First-principles data

amorphous InGaZnO$_{4}$, Ga atom (bonded to 5 O; 3.56 Å from the defect) at an O vacancy (charge +2; the missing O was bonded to 1 In, 1 Ga and 2 Zn; nearest metals Ga at 2.0 Å, Zn at 2.1 Å, Zn at 2.2 Å, In at 2.4 Å and Ga at 3.5 Å) | r²SCAN (remark: such values missed their lab check; a learned potential made the glass) | ⁷¹Ga C_Q -17.3 MHz | electric field gradient asymmetry parameter 0.81